Calculated properties

| crystal | space group | system | theory | remark | result |
|---|---|---|---|---|---|
| monoclinic zirconia | - | Fe(i), in the energetically most favorable arrangement on its migration route | HSE06 hybrid DFT | not checked against measurements | relaxation volume ΔV_rel of the 0 charge state 7.1 Å^3 |
| β-gallium oxide | No. 12 | C(O)–Zr(Ga) pair, most favourable atomic arrangement for each defect charge | HSE06 hybrid DFT | not checked against measurements | V_rel (q = -1, EF = VBM) 17.7 Å^3; relaxation volume (charge state -1, electron reservoir at the CBM) 10.3 Å^3; formation energy shift per percent of tensile biaxial (001) strain, q = -1, at EF = EV -299 meV/%; strain sensitivity of the charged-state formation energy at the VBM, q = -1, uniaxial tensile stress along [100], signed per unit tensile strain -75 meV/% |
| C-type yttrium oxide | - | Zr(Y)–Va(O) pair, most favourable atomic arrangement for each defect charge | r2SCAN meta-GGA | not checked against measurements | V_rel (q = +1, EF = VBM) -5.4 Å^3; relaxation volume (charge state +1, electron reservoir at the CBM) -1.1 Å^3; min. slope of formation energy vs. (001) biaxial tensile strain across orientational variants of the defect, q = +1, EF = VBM 47 meV/%; upper bound over defect orientations of the formation energy change per unit tensile biaxial strain in the (001) plane, charge +1, Fermi level at VBM 55 meV/%; strain sensitivity of the defect formation energy under [110] uniaxial tensile stress, signed minimum over orientations (q = +1, Fermi level at VBM) 2 meV/%; formation energy change per unit tensile strain under [110] uniaxial stress, highest value over orientations, q = +1, EF at the valence band maximum 36 meV/% |
| diamond cubic Si | Fd-3m | Au on Si's site next to Sb on Si's site, in its lowest form at each charge | DD-r2SCAN | the spin is unsure | V_rel (q = +1, EF = VBM) 14.8 Å^3; relaxation volume (charge state +1, electron reservoir at the CBM) 12.1 Å^3; min. slope of formation energy vs. (001) biaxial tensile strain across orientational variants of the defect, q = +1, EF = VBM -134 meV/%; upper bound over defect orientations of the formation energy change per unit tensile biaxial strain in the (001) plane, charge +1, Fermi level at VBM -80 meV/%; strain sensitivity of the defect formation energy under [110] uniaxial tensile stress, signed minimum over orientations (q = +1, Fermi level at VBM) -98 meV/%; formation energy change per unit tensile strain under [110] uniaxial stress, highest value over orientations, q = +1, EF at the valence band maximum 10 meV/% |